Within rev-vdW-DF2, selenium-for-sulfur substitution paired with a neighbouring sulfur vacancy within the same sulfur sublayer of free-standing 1L 2H-WS2 (remark: not checked against measurements) is found to have an E_f^0 referenced to solid selenium and α-sulfur of 3.43 eV.